Computed values

## monoclinic ZrO2 (P21/c, No. 14), N-on-O substitution, O site surrounded by 3 Zr atoms averaging 2.09 Å away, m_tot(q = +2) = 1 μB, m_tot(q = +1) = 0 μB, q = +2 not in its ground-state configuration
HISS results
remark: one charge is never the lowest (negative U); such values missed their lab check
relaxation energy (charge +2, from the geometry of charge +1): 1.45 eV
Huang Rhys factor (charge +2, from the geometry of charge +1): 29
effective phonon energy (charge +2, along the +2/+1 configuration coordinate): 45 meV
relaxation energy (charge +1, from the geometry of charge +2): 1.44 eV
Huang Rhys factor (charge +1, from the geometry of charge +2): 28
effective phonon energy (charge +1, along the +2/+1 configuration coordinate): 47 meV

## In-Ga-Zn oxide (amorphous, 1:4:1 metal atomic ratio), Zn atom (bonded to 4 O; to 5 O without the defect; 2.50 Å from the defect) at an O vacancy (charge 0; the missing O was bonded to 1 In, 1 Ga and 1 Zn; nearest metals Ga at 1.5 Å, In at 1.8 Å, Zn at 2.5 Å, Ga at 3.3 Å and Ga at 3.5 Å)
HSE06 on r2SCAN geometries results
remark: such values missed their lab check; a learned potential made the glass; the sign means little, as η is near 1
quadrupole coupling C_Q of ⁶⁷Zn: 28.3 MHz